Calculated properties

## TiN(111), with a full layer of O in the places of the next N, and H on one O in three, reaction Ru(acac)2(CO)2 → Ru(acac)2(CO)* + CO (Ru(acac)2(CO)2 = bis(acetylacetonato)dicarbonylruthenium), 1.62 nm² cell
RPBE//r2SCAN+rVV10 results
remark: not checked against measurements
ΔE_rxn (separated reactants → adsorbed products): 1.92 eV
overall energy change of reaction from isolated reactants to isolated products: 1.79 eV
desorption energy E_des of the gas-phase product: -0.12 eV